First-principles data

Formula; Symmetry; Case; Functional; Remark; Result
Pt6CdAg3; Pm, monoclinic; -; PBEsol; -; mean density of states in a window of roughly ±0.2 eV centred on EF 0.632 states/eV per atom
FeIr7; Fm-3m; at 20 GPa; HSE06; "not the ground state; doubtful"; mean density of states in a window of roughly ±0.2 eV centred on EF 0.603 states/eV per atom
Li3Ga; Fm-3m; -3.6% biaxial strain in the (110) plane; WC; -; "mean density of states in a window of roughly ±0.2 eV centred on EF 0.382 states/eV per atom; average Fermi velocity 8.200 10⁵ m/s"
Zr2N; I41/amd, tetragonal; under biaxial strain of +1.5% in the (001) plane; WC; -; mean density of states in a window of roughly ±0.2 eV centred on EF 0.458 states/eV per atom
B11 TiAu; P4/nmm, tetragonal; uniaxial strain ε = +0.8% along [001]; r2SCAN; -; "mean density of states in a window of roughly ±0.2 eV centred on EF 0.500 states/eV per atom; average Fermi velocity 4.474 10⁵ m/s; strain energy Es 0.399 meV per atom; tension-positive uniaxial stress 0.934 GPa"
Ca4Pt2FeNiN2; I4/mmm; -; r2SCAN+rVV10; -; "mean density of states in a window of roughly ±0.2 eV centred on EF 0.258 states/eV per atom; spin polarization P close to the Fermi level 58.97 %; maximum spin magnetic moment on a single atom 2.223 μB"
ScCu2Ga; P4/mmm, tetragonal; -; PBEsol; -; "mean density of states in a window of roughly ±0.2 eV centred on EF 0.428 states/eV per atom; average Fermi velocity 5.355 10⁵ m/s; GH 24.98 GPa; E_VRH 69.47 GPa; elastic tensor component C11 122.0 GPa; elastic tensor component C12 85.93 GPa"
WCo4Al3; I4/mmm, tetragonal; -; HSE06; -; "mean density of states in a window of roughly ±0.2 eV centred on EF 0.236 states/eV per atom; spin polarization P close to the Fermi level 49.59 %; maximum spin magnetic moment on a single atom 1.115 μB"
MgMo2Pt3; P4/mmm; -; r2SCAN; doubtful: the average over energy may be far from the value at the Fermi level itself, and can even change the other way; mean density of states in a window of roughly ±0.2 eV centred on EF 0.664 states/eV per atom
TiSTe; P-3m1; -1.5% biaxial strain in the (0001) plane; TM; -; mean density of states in a window of roughly ±0.2 eV centred on EF 0.452 states/eV per atom
cubic zirconium nitride; -; -; rSCAN; -; "mean density of states in a window of roughly ±0.2 eV centred on EF 0.322 states/eV per atom; average Fermi velocity 10.51 10⁵ m/s"
Ba2SrSc; F-43m, cubic; -; AM05+SOC; -; "mean density of states in a window of roughly ±0.2 eV centred on EF 1.524 states/eV per atom; average Fermi velocity 1.758 10⁵ m/s"
Ti3Cu; Pm-3n, cubic; -; LDA; -; "mean density of states in a window of roughly ±0.2 eV centred on EF 1.280 states/eV per atom; GH 59.40 GPa; E_VRH 156.7 GPa; elastic tensor component C11 249.4 GPa; elastic tensor component C12 91.36 GPa; elastic tensor component C44 49.00 GPa"
hafnium monoxide (HfO); P-62m, hexagonal; -; PBEsol; -; mean density of states in a window of roughly ±0.2 eV centred on EF 0.033 states/eV per atom
Sc4SbGaN2; P-6m2, hexagonal; -; r2SCAN; -; mean density of states in a window of roughly ±0.2 eV centred on EF 0.440 states/eV per atom
K2RuBr6; Fm-3m; -; r2SCAN; -; "mean density of states in a window of roughly ±0.2 eV centred on EF 0.622 states/eV per atom; spin polarization P close to the Fermi level -100 %; maximum spin magnetic moment on a single atom 1.453 μB"